| formula | space group | functional | remark | alloy formation enthalpy from the P31m parent compounds CdZn5Se4Te2 and CdZn5Se4S2 [meV/atom] |
|---|---|---|---|---|
| CdZn5Se4TeS | P3 | SOGGA11-X | doubtful: it includes the strain energy of another functional's geometry | -0.958 |